The etch step (*O)SiF3 + H2O(g) → *OH + SiF3(OH)(g) (H2O breaking the last Si-O back bond) on α-cristobalite SiO<sub>2</sub>(101) slab terminated by 4.9 single Si–OH groups per nm² of surface (1.63 nm² cell) was studied in r2SCAN+rVV10, where its Si-O distance at the transition state (a bond that the reaction forms) equals 1.73 Å, its O-H distance at the transition state (a bond that the reaction forms) equals 1.18 Å, its scissile O–H bond length in the transition structure equals 1.25 Å, its scissile Si–O bond length in the transition structure equals 1.91 Å and its lower bound on the magnitude of the TS imaginary frequency equals 892 1/cm.